First-principles data

2H-MoSe2 (P63/mmc) with Mn on 4.17% of the Mo sites (6.7×10²⁰ cm⁻³) (bulk layered crystal, periodic array of neutral dopants, at the undoped r2SCAN+rVV10 lattice, site symmetry mm2, no spin-orbit coupling) was studied in LAK on r2SCAN+rVV10 geometries (remark: not checked against measurements; another form is close in energy, and other methods may prefer it), where its CB velocity ratio (doped/undoped, corrected for zone folding, at the E_F expected for 1 e⁻ per dopant) equals 0.98, its conduction-band spectral weight after unfolding, at the energy one electron per impurity atom would reach equals 81 %, its Mn character of the CB (at E_F for 1 e⁻ per dopant) equals 0.8 % and its CB weight on replaced host atom (undoped, at E_F for n = N_dopant) equals 3.1 %.
cubic SrTiO3 (Pm-3m) doped with Hf on 12.5% of the Ti sites (2.1×10²¹ cm⁻³) (periodic array of neutral dopants, at the undoped r2SCAN lattice, no spin-orbit coupling) was studied in HSE06 on r2SCAN geometries (remark: not checked against measurements; forms that distort the whole host were lower), where its CB velocity ratio (doped/undoped, corrected for zone folding, at the E_F expected for 1 e⁻ per dopant) equals 0.99, its conduction-band spectral weight after unfolding, at the energy one electron per impurity atom would reach equals 94 %, its Hf character of the CB (at E_F for 1 e⁻ per dopant) equals 3.9 % and its CB weight on replaced host atom (undoped, at E_F for n = N_dopant) equals 12 %.
In2O3 (Ia-3) with Se on 6.25% of the In sites (1.9×10²¹ cm⁻³) (periodic array of neutral dopants, site beside 6 O, at the undoped r2SCAN lattice, site symmetry 1, no spin-orbit coupling) was studied in r2SCAN (remark: not checked against measurements; another form is close in energy, and other methods may prefer it), where its band velocity at E_F normalised to the undoped value after correction for band folding by the dopant array equals 0.88, its unfolded spectral weight at the Fermi wave vector k_F equals 84 %, its site-projected band weight on Se (Fermi surface) equals 3.1 % and its pre-doping band weight on the replaced atom at E_F equals 3.4 %.
Within r2SCAN, aluminum-doped P6₃mc GaN with 1.39% substitution on the gallium sublattice (6.1×10²⁰ dopant atoms/cm³) (periodic array of neutral dopants, at the undoped r2SCAN lattice, no spin-orbit coupling) (remark: not checked against measurements) is found to have a CB velocity ratio (doped/undoped, corrected for zone folding, at the E_F expected for 1 e⁻ per dopant) of 1, a conduction-band spectral weight after unfolding, at the energy one electron per impurity atom would reach of 100 %, an Al character of the CB (at E_F for 1 e⁻ per dopant) of 0.2 % and a CB weight on replaced host atom (undoped, at E_F for n = N_dopant) of 0.5 %.
Within TASK on r2SCAN+rVV10 geometries, HfS2, P-3m1 phase, with 5.56% of S replaced by Cl (1.7 × 10^21 cm^-3) (bulk layered crystal, periodic array of neutral dopants, at the undoped r2SCAN+rVV10 lattice, no spin-orbit coupling) (remark: not checked against measurements) is found to have a band velocity at E_F normalised to the undoped value after correction for band folding by the dopant array of 0.93, an unfolded spectral weight at the Fermi wave vector k_F of 96 %, a site-projected band weight on Cl (Fermi surface) of 0.8 % and a pre-doping band weight on the replaced atom at E_F of 1.4 %.
Within r2SCAN, Zn2SnO4 (P4122) doped with 1.5×10^21 cm^-3 W on Zn sites (6.25% substitution) (periodic array of neutral dopants, site beside 6 O, at the undoped r2SCAN lattice, site symmetry 2, no spin-orbit coupling) (remark: not checked against measurements) is found to have a band velocity at E_F normalised to the undoped value after correction for band folding by the dopant array of 0.96, an unfolded spectral weight at the Fermi wave vector k_F of 95 %, a site-projected band weight on W (Fermi surface) of 3.6 % and a pre-doping band weight on the replaced atom at E_F of 1.1 %.
Nb-substituted cubic SrTiO3 (Pm-3m) ([Nb] = 6.2×10²⁰ cm⁻³, 3.7% of Ti sites) (periodic array of neutral dopants, at the undoped r2SCAN lattice, no spin-orbit coupling) was studied in r2SCAN (remark: not checked against measurements; forms that distort the whole host were lower), where its band velocity at E_F normalised to the undoped value after correction for band folding by the dopant array equals 1.02, its unfolded spectral weight at the Fermi wave vector k_F equals 95 %, its site-projected band weight on Nb (Fermi surface) equals 3.9 % and its pre-doping band weight on the replaced atom at E_F equals 3.6 %.
Within LAK on r2SCAN geometries, InAlP2 (P-4m2) with Te replacing 1.56% of the P atoms, i.e. 3.4×10²⁰ Te atoms per cm³ (ordered alloy, periodic array of neutral dopants, at the undoped r2SCAN lattice, no spin-orbit coupling) (remark: not checked against measurements) is found to have a band velocity at E_F normalised to the undoped value after correction for band folding by the dopant array of 0.99, an unfolded spectral weight at the Fermi wave vector k_F of 94 %, a site-projected band weight on Te (Fermi surface) of 1.6 % and a pre-doping band weight on the replaced atom at E_F of 0.6 %.